Computed values

MgB12 (magnesium dodecaboride) (Fm-3m) by DFT-r2SCAN → shear modulus 178 GPa, Young's modulus (Y) 416 GPa, Poisson's ratio σ 0.17, crystallographic density Dx 2.50 g/cm3, hydrostatic bulk modulus 209 GPa, universal anisotropy index A^U 0.76 [expt.: MgB12 (phase not stated): density 2.46 g/cm³ (293 K)]
Hf6Co2N (P2_1/c) by DFT-r2SCAN → DOS at the Fermi level (SOC included) 0.78 per eV per atom, E_coh with spin-orbit coupling 6.17 eV/atom